DFT results

Calculations on initially bare GaAs(110), after adsorbing 5.9 F per nm² (1.35 nm² cell) with r2SCAN+rVV10 (remark: a rebuilt layer, which a real surface needn't reach; from a provisional projection) yield an average ICOHP per intact Ga–As backbond prior to modification, for raised surface Ga coordinated to 2 added F of -5.55 eV and an avg. intact Ga-As back-bond ICOHP (after modification, lifted surface Ga bonded to 2 added F) of -4.80 eV.